{"compound": "RbTe", "space_group": "P6̄2m", "method": "LC-ωPBE", "calculated lowest direct band-gap energy E_dir [eV]": 6.615}
{"compound": "K₂PbCl₄ (potassium tetrachloroplumbate(II))", "space_group": "C2/m", "system": "-1.6% isotropic strain within the (001) plane", "method": "r2SCAN", "calculated lowest direct band-gap energy E_dir [eV]": 4.099}
{"compound": "Rb₂PbBr₄", "space_group": "C2/m", "system": "same cell size and shape as Rb₂PbI₄", "method": "HSE06", "calculated lowest direct band-gap energy E_dir [eV]": 3.605}
{"compound": "ordered CaAlSi₀.₅Ge₀.₅O₄F", "space_group": "C2", "method": "rev-vdW-DF2+U", "calculated lowest direct band-gap energy E_dir [eV]": 4.744}